* monoclinic InGa$_{2}$N$_{2}$Sb (space group Cm), neutral vacancy on the antimony sublattice (VSb), 30-atom supercell, referenced to the pure elements: DFT-r2SCAN (remark: doubtful: it includes the strain energy of another functional's geometry) formation energy -0.2 eV
* MgCdZn2O4 (space group P3m1), neutral H interstitial, 48-atom cell, from the pure elements: vdW-DF-cx (remark: doubtful: it includes the strain energy of another functional's geometry) formation energy 0.5 eV